trigonal CdHgSe₂ (space group #156), 4/4 superlattice by PBEsol -> ρ_calc 6.846 g/cc, average nearest-neighbour interatomic distance 2.645 Å, unit-cell edge length a 4.322 Å, c lattice constant 28.24 Å, mean bond length at the Cd site for 4-fold coordination 2.637 Å, mean bond length at the Hg site for 4-fold coordination 2.657 Å
monoclinic Cd₄S₂SeTe (space group #6), 2/2 superlattice by PBEsol -> formation energy per atom -0.51 eV atom⁻¹
tetragonal Al₃Sn (space group #139) by rSCAN -> electronic DOS in a window of about ±0.4 eV centered on the Fermi energy 0.406 states/eV per atom
S₂W, free-standing 2D crystal, bilayer, 180° twist, S on top of S by rev-vdW-DF2 -> interlayer binding energy of the bilayer 0.236 J/m²
SeTeW, free-standing 2D crystal by PBE+D3(BJ) (remark: doubtful) -> VBM depth below vacuum 5.25 eV
tetragonal GeS₂Se₂Zn₂ (space group #111), 2/2 superlattice by LDA -> mean atomic volume 21.3 Å³/atom
SnGeSe2 (space group Cm) by PBE -> mean atomic volume 25.8 Å³/atom
orthorhombic CdHgMgTe₃ (space group #44) by PBE0@PBE -> computed E_gap 1.94 eV